Simulation summary

## rhombohedral ScPb₂NaO₆ in R3, no. 146
r2SCAN results
energy above the ground-state hull: 32 meV per atom
cohesive energy: 4.59 eV per atom
density: 7.23 g/cm3
formation energy per atom including spin-orbit coupling: -1.764 eV per atom

## monoclinic Sn₂PbCaS₄ in P2/m, no. 10
r2SCAN+rVV10 results
energy above the ground-state hull: 76 meV per atom
cohesive energy: 4.04 eV per atom
density: 5.17 g/cm3
formation energy per atom including spin-orbit coupling: -0.941 eV per atom

## monoclinic NpMg₂Li₃O₆ in C2/m, no. 12
r2SCAN results
energy above the ground-state hull: 67 meV per atom
cohesive energy: 5.20 eV per atom
density: 5.43 g/cm3
formation energy per atom including spin-orbit coupling: -2.751 eV per atom

## monoclinic NpCoSr₂O₆ in P2₁/c, no. 14
r2SCAN+U results
energy above the ground-state hull: 0.0 meV per atom
density: 6.92 g/cm3
formation energy per atom including spin-orbit coupling: -2.987 eV per atom